[GGA-PBE] monoclinic CoNi2Al3 [P2/m]: volume = 12.0 Å3/atom